Calculated properties

| Crystal | System | Theory | Remark | Result |
|---|---|---|---|---|
| single C-for-Cl substitution in a free-standing monolayer of beta-ZrNCl | - | rev-vdW-DF2 | such values missed their lab check | (2+/+) thermodynamic transition level above the valence band edge -0.01 eV; (2+/+) thermodynamic transition level below the conduction band edge 1.92 eV; position of the +2/+1 defect transition level relative to E<sub>vac</sub> -6.88 eV; (+/0) thermodynamic transition level above the valence band edge 1.35 eV; (+/0) thermodynamic transition level below the conduction band edge 0.56 eV; position of the +1/0 defect transition level relative to E<sub>vac</sub> -5.53 eV |
| isolated system of one neutral helium atom and one neutral bromine atom | lowest state found, head-on (180° c.m. scattering), c.m. energies | scalar-relativistic r2SCAN | not checked against measurements | distance of closest approach at 1 eV 1.816 Å; distance of closest approach at 3 eV 1.499 Å; distance of closest approach at 10 eV 1.150 Å; distance of closest approach at 30 eV 0.858 Å; distance of closest approach at 100 eV 0.608 Å; distance of closest approach at 300 eV 0.4057 Å |